Simulation summary

transition-state theory on optB88-vdW//r2SCAN+rVV10 run on methylated amorphous SiO2 (a model of SiOCH), with 2.8 Si-CH3 and 1.4 OH per nm², reaction O-H* + GeH4 → O-GeH3* + H2, 1.45 nm² cell, gas at 10 Pa (remark: not checked against measurements; one patch of a glass that a learned potential made; the slab may have a lower form) finished: −k_B d ln k_des/d(1/T) of the gaseous product at 250 °C = 0.00 eV, log10[k_des(product) (s⁻¹)] at 250 °C = 12.2
transition-state theory on rev-vdW-DF2//r2SCAN+rVV10 run on a-Si3N4 slab terminated by NH2 (4.3 nm⁻²) and NH (4.3 nm⁻²), reaction N-H* + Ru(dmpd)2 → N-Ru(dmpd)* + Hdmpd (Ru(dmpd)2 = bis(2,4-dimethylpentadienyl)ruthenium), at a gas pressure of 10 Pa, in a 1.16 nm² simulation cell (remark: not checked against measurements; its edge-sharing tetrahedra may be unusually reactive; one patch of a glass that a learned potential made; the slab has a lower form) finished: −k_B d ln k_des/d(1/T) of the gaseous product at 250 °C = 1.22 eV, log10[k_des(product) (s⁻¹)] at 250 °C = 8.6
transition-state theory on HSE06-D3(BJ)//r2SCAN+rVV10 run on OH-covered Cu2O(100) (5.6 bridging OH per nm²), a model for native Cu oxide, reaction O-H* + WF6 → O-WF5* + HF, at a gas pressure of 10 Pa, in a 1.43 nm² simulation cell (remark: not checked against measurements) finished: −k_B d ln k_des/d(1/T) of the gaseous product at 250 °C = 0.48 eV, log10[k_des(product) (s⁻¹)] at 250 °C = 11.0
transition-state theory on rev-vdW-DF2//r2SCAN+rVV10 run on amorphous Al2O3 film surface with an areal OH density of 7.2/nm², reaction O-H* + Ru(EtCp)2 → O-Ru(EtCp)* + EtCpH (Ru(EtCp)2 = bis(ethylcyclopentadienyl)ruthenium) at a full inhibitor layer of bis(dimethylamino)dimethylsilane (bound by SiMe2(NMe2)2 + H* → SiC4H12N* + C2H7N; 1.8 per nm²), less one molecule per cell,, at a gas pressure of 10 Pa, in a 1.11 nm² simulation cell (remark: not checked against measurements; one patch of a glass that a learned potential made; the slab has a lower form; with estimated vibrations) finished: −k_B d ln k_des/d(1/T) of the gaseous product at 250 °C = 0.93 eV, log10[k_des(product) (s⁻¹)] at 250 °C = 11.3
transition-state theory on r2SCAN+rVV10 run on amorphous HfO2 with 6.7 OH per nm², reaction O-H* + MoOF4 → O-MoOF3* + HF, 1.19 nm² cell, gas at 10 Pa (remark: not checked against measurements; one patch of a glass that a learned potential made) finished: −k_B d ln k_des/d(1/T) of the gaseous product at 250 °C = 0.76 eV, log10(ν_des / s⁻¹) of the gaseous product at 250 °C = 16.9, log10[k_des(product) (s⁻¹)] at 250 °C = 9.6
transition-state theory on r2SCAN+rVV10 run on amorphous TiO2 with 4.1 OH per nm², reaction O-H* + MoO2Cl2 → O-MoO2Cl* + HCl at a full inhibitor layer of 3-hexyne (bound by hexyne + H* → C6H11*; 2.7 per nm²), 1.46 nm² cell, gas at 10 Pa (remark: not checked against measurements; one patch of a glass that a learned potential made; the separated products may be too high; with estimated vibrations) finished: −k_B d ln k_des/d(1/T) of the gaseous product at 400 °C = 0.41 eV, log10(ν_des / s⁻¹) of the gaseous product at 400 °C = 15.0, log10[k_des(product) (s⁻¹)] at 400 °C = 11.9
transition-state theory on r2SCAN+rVV10 run on TiN(100) (clean surface), reaction [C2H3O2]* + Mo(PhEt)2 → [C2H3O2]Mo(PhEt)* + PhEt (Mo(PhEt)2 = bis(ethylbenzene)molybdenum) at a full inhibitor layer of acetic acid (bound by AcOH → C2H3O2* + ½ H2; 5.6 per nm²), at a gas pressure of 10 Pa, in a 1.78 nm² simulation cell (remark: not checked against measurements; with estimated vibrations) finished: −k_B d ln k_des/d(1/T) of the gaseous product at 250 °C = 0.53 eV, log10(ν_des / s⁻¹) of the gaseous product at 250 °C = 16.2, log10[k_des(product) (s⁻¹)] at 250 °C = 11.0
transition-state theory on optB88-vdW//r2SCAN+rVV10 run on bare W(110), reaction [C4H10O3P]H* + Hf(OtBu)4 → [C4H10O3P]Hf(OtBu)3* + tBuOH (Hf(OtBu)4 = tetrakis(tert-butoxo)hafnium) at a full inhibitor layer of butylphosphonic acid (bound by BuPO3H2 → PC4H10O3* + ½ H2; 5.4 per nm²), less one molecule per cell,, 1.48 nm² cell, gas at 10 Pa (remark: not checked against measurements; a product has no bond to the surface, and might desorb; the reference layer relaxed to a lower form; with estimated vibrations) finished: −k_B d ln k_des/d(1/T) of the gaseous product at 250 °C = 1.01 eV, log10[k_des(product) (s⁻¹)] at 250 °C = 6.7
transition-state theory on rev-vdW-DF2//r2SCAN+rVV10 run on amorphous Ta2O5 with 4.7 OH per nm², reaction O-H* + HfI4 → O-HfI3* + HI, 1.27 nm² cell, gas at 10 Pa (remark: not checked against measurements; one patch of a glass that a learned potential made; the slab has a lower form) finished: −k_B d ln k_des/d(1/T) of the gaseous product at 250 °C = 0.45 eV, log10[k_des(product) (s⁻¹)] at 250 °C = 10.8
transition-state theory on optB88-vdW//r2SCAN+rVV10 run on clean Cu(111), reaction C5HF6O2* + H2 → Hhfac + H* at a full inhibitor layer of hexafluoroacetylacetone (enol) (bound by Hhfac → C5HO2F6* + ½ H2; 2.7 per nm²), at a gas pressure of 10 Pa, in a 1.48 nm² simulation cell (remark: r2SCAN+rVV10 missed its lab check on layers' densities and losses) finished: −k_B d ln k_des/d(1/T) of the gaseous product at 250 °C = 0.91 eV, log10[k_des(product) (s⁻¹)] at 250 °C = 8.7
transition-state theory on HSE06-D3(BJ)//r2SCAN+rVV10 run on amorphous MoO3 with 4.1 OH per nm² (a model of molybdenum's native oxide), reaction O-H* + HfCp(NMe2)3 → O-Hf(C5H5)(NMe2)2* + HNMe2 (HfCp(NMe2)3 = (cyclopentadienyl)tris(dimethylamido)hafnium), 1.46 nm² cell, gas at 10 Pa (remark: not checked against measurements; an upper limit; one patch of a glass that a learned potential made) finished: −k_B d ln k_des/d(1/T) of the gaseous product at 250 °C = 0.56 eV, log10[k_des(product) (s⁻¹)] at 250 °C = 12.7
transition-state theory on r2SCAN+rVV10 run on hydroxylated m-ZrO2(-111), bridging OH coverage 4.5 nm⁻², reaction C4H10O3P* + H2O → BuPO3H2 + OH* at a full inhibitor layer of butylphosphonic acid (bound by BuPO3H2 + OH* → PC4H10O3* + H2O; 4.5 per nm²), at a gas pressure of 10 Pa, in a 1.33 nm² simulation cell (remark: this method missed its lab check on layers' densities and losses; other bonds change too; the reference surface relaxed to a lower form) finished: −k_B d ln k_des/d(1/T) of the gaseous product at 250 °C = 1.53 eV, log10(ν_des / s⁻¹) of the gaseous product at 250 °C = 20.8, log10[k_des(product) (s⁻¹)] at 250 °C = 6.1